Calculated properties

According to GGA-PBE, PbZnS₂ (P3m1, no. 156) (remark: without LO-TO splitting) has a highest optical phonon frequency at Γ of 290 1/cm.

According to WC, TiTaCo₆ (P4/mmm, no. 123) (remark: doubtful: it includes the strain energy of another functional's geometry) has a formation energy of -0.25 eV atom⁻¹.

At the MACE-MPA-0 (machine-learned potential) level, Sn₂Si₃ (Imm2, no. 44) (+0.5% biaxial strain in the (100) plane) shows a V/N of 26.0 Å3/atom.

According to GGA-PBEsol, InGa₂As₃ (I4̄m2, no. 119) (-0.8% biaxial strain in the (001) plane) has an ε_⊥ (normal to the (001) plane) of 0.749 %.